Calculated properties

r2SCAN predicts that a (110)-oriented surface of Y2ScRh3 in P4/mmm, No. 123 (slab thickness = 9.3 Å) has a density of states within about 0.2 eV of the Fermi level of 0.613 states/eV per atom.
PBEsol predicts that a (110)-oriented surface of Mg5La4Y in P4/mmm, No. 123 (slab thickness = 11.0 Å) (remark: doubtful) has a density of states within about 0.2 eV of the Fermi level of 1.160 states/eV per atom.